Calculated properties

compound & space group & case & theory & remark & result \\
\hline
CuWS4 & P2/c & - & PBEsol+SOC & - & density of states within about 0.4 eV of the Fermi level 0.494 states/eV per atom \\
Mo7RhNi2 & P3m1 & on the lattice of Ru7RhNi2 & HSE06 & - & calculated band gap 0.0 eV \\
Mn6CN2 & P-31m & at 10 GPa & HSE06 & doubtful & volume 11 Å³/atom \\
La1 P1 S1 & Pnma, orthorhombic & - & TASK & - & calculated band gap 0.9 eV \\